Computed values

| crystal | space group | system | method | surface energy [J m⁻²] |
|---|---|---|---|---|
| SrAuBiSe3 | P21/m | (1 1 0)-oriented surface, 10.8-Å-thick slab | DFT-r2SCAN | 0.6 |
| Ru2Ni3Cu2 | R3m | (11-20)-oriented surface, 6.4-Å-thick slab | DFT-PBEsol | 2.5 |
| Ag5Cu | Amm2 | (0 1 0)-oriented surface, 4.2-Å-thick slab | DFT-r2SCAN | 1.1 |
| Y3RhPd2Sn3 | P-62m | (10-10) surface, 19.5 Å film | DFT-r2SCAN | 1.4 |